α-B in No. 166, Al$_{B}$, site 18h at 0.14 0.86 0.14, in the growth that favours it most by r²SCAN with HSE06 band edges => formation energy (charge +2, Fermi level at VBM) 2.76 eV, formation energy (charge +1, Fermi level at VBM) 2.57 eV, formation energy (charge 0, Fermi level at VBM) 2.11 eV, formation energy (charge -1, Fermi level at VBM) 4.25 eV, formation energy (charge -2, Fermi level at VBM) 6.73 eV
rocksalt BaTe, H$_{i}$, in the growth that favours it most by r²SCAN+rVV10 with HSE06 band edges => formation energy (charge +1, Fermi level at VBM) 0.80 eV, formation energy (charge 0, Fermi level at VBM) 2.28 eV, formation energy (charge -1, Fermi level at VBM) 3.24 eV
Cu2CdGeTe2S2 in C2, Sb on Ge's site, in the growth that favours it most by r²SCAN with HSE06 band edges => formation energy (charge +1, Fermi level at VBM) 0.66 eV, formation energy (charge 0, Fermi level at VBM) 1.24 eV, formation energy (charge -1, Fermi level at VBM) 2.14 eV
monoclinic Ba$_2$CaUO$_6$ in No. 12, V$_{Ba}$, in the growth that favours it most by r²SCAN with HSE06 band edges => formation energy (charge +1, Fermi level at VBM) 2.91 eV, formation energy (charge -2, Fermi level at VBM) 5.49 eV
δ-GaSe in P63mc, Sb on Se's site, site 2b at 1/3 2/3 0.61, in the growth that favours it most by r²SCAN+rVV10 with HSE06 band edges => formation energy (charge 0, Fermi level at VBM) 1.51 eV, formation energy (charge -1, Fermi level at VBM) 1.64 eV
Ca11Al14O32 in C2, interstitial H, in the growth that favours it most by r²SCAN with HSE06 band edges => formation energy (charge +1, Fermi level at VBM) -2.72 eV, formation energy (charge -1, Fermi level at VBM) 4.98 eV
tetragonal ordered AgIn$_{0.5}$Ga$_{0.5}$S$_2$ in No. 82, N$_{S}$, in the growth that favours it most by r²SCAN with HSE06 band edges => formation energy (charge +2, Fermi level at VBM) 3.74 eV, formation energy (charge +1, Fermi level at VBM) 4.07 eV, formation energy (charge 0, Fermi level at VBM) 3.30 eV, formation energy (charge -1, Fermi level at VBM) 4.07 eV
hexagonal MoN$_2$ in No. 194, S$_{N}$, in equilibrium with the phases into which the crystal would decompose by r²SCAN with HSE06 band edges => formation energy (charge +1, Fermi level at VBM) 2.37 eV, formation energy (charge 0, Fermi level at VBM) 3.89 eV
BaSb2B2O7 in R32, interstitial O, in the growth that favours it most by r²SCAN with HSE06 band edges (remark: further charges may be stable) => formation energy (charge 0, Fermi level at VBM) 1.59 eV, formation energy (charge -2, Fermi level at VBM) 7.09 eV
orthorhombic Ba$_2$WO$_5$ in No. 62, V$_{Ba}$, site 4c at 0.02 0.25 0.21, in the growth that favours it most by r²SCAN with HSE06 band edges (remark: further charges may be stable) => formation energy (charge +2, Fermi level at VBM) 1.42 eV, formation energy (charge 0, Fermi level at VBM) 3.26 eV, formation energy (charge -1, Fermi level at VBM) 4.38 eV, formation energy (charge -2, Fermi level at VBM) 5.38 eV
rhombohedral ZnInGaO$_4$ in No. 160, V$_{Ga}$, in the growth that favours it most by r²SCAN with HSE06 band edges (remark: further charges may be stable) => formation energy (charge -2, Fermi level at VBM) 8.34 eV, formation energy (charge -3, Fermi level at VBM) 10.44 eV
monoclinic TiS$_3$ in No. 11, F$_{S}$, site 2e at 0.74 0.25 0.45, in the growth that favours it most by r²SCAN+rVV10 with HSE06 band edges (remark: further charges may be stable) => formation energy (charge +1, Fermi level at VBM) 0.25 eV, formation energy (charge 0, Fermi level at VBM) 1.25 eV